{"compound": "P-aurous bromide", "system": "freestanding sheet, 5 ML", "method": "PBE+D3(BJ)", "thickness t measured between outermost atomic centres [Å]": 28.85, "mean interlayer distance [Å]": 6.208}